[r²SCAN] a-InGaZnO4 (cooling rate 270 K/ps), O atom (bonded to 4 Zn; 3.09 Å from the defect) at an O vacancy holding one H (charge +1; as H on metal; the missing O was bonded to 1 In and 2 Zn; nearest metals Zn at 1.8 Å, In at 2.2 Å, Zn at 2.3 Å, In at 2.8 Å and Ga at 3.1 Å) (remark: such values missed their lab check; a learned potential made the glass; includes a lasting rearrangement of the glass): ¹⁷O quadrupole coupling constant (C_Q) = 4.04 MHz, electric field gradient asymmetry parameter = 0.46